Simulation summary

[r²SCAN] Fe3Sc5O12 (P31m): formation energy = -2.99 eV/atom
[r²SCAN] CoSnSi₂ (P4/mbm): formation energy = 0.24 eV/atom
[r²SCAN] Zr₂AgSi (P1̄): formation energy = -0.57 eV/atom
[r²SCAN] CuAuGa₂Al₂ (P4mm): formation energy = -0.26 eV/atom
[r²SCAN] MnZr3N5 (P4/m): formation energy = -1.47 eV/atom
[r²SCAN] RbNdTa2O6 (P4/mmm): formation energy = -2.90 eV/atom
[r²SCAN] ZnGa₂HfS₆ (C2/m): formation energy = -1.14 eV/atom
[r2SCAN+rVV10] Bi₂CrS₄ (P1̄): formation energy = -0.60 eV/atom
[r²SCAN] Sc₂MoO₆ (I4̄2m), without spin polarization: formation energy = -3.03 eV/atom
[r²SCAN] Sc₂TiN₃ (I4/mmm): formation energy = -2.08 eV/atom
[r²SCAN] NiBe2 (P4/mmm): formation energy = -0.31 eV/atom
[r²SCAN] Gd₃Y₁₃O₂₄ (P1): formation energy = -3.84 eV/atom
[r2SCAN+U] CdFe₂SnO₆ (Pbcm): formation energy = -1.69 eV/atom
[HSE] lithium indium diselenide (R3̄m): formation energy = -0.92 eV/atom
[r²SCAN] TiMo₄Ga₂ (P2/c): formation energy = -0.22 eV/atom
[r2SCAN+rVV10] Mg₅Se₃ (I4/mmm): formation energy = -0.95 eV/atom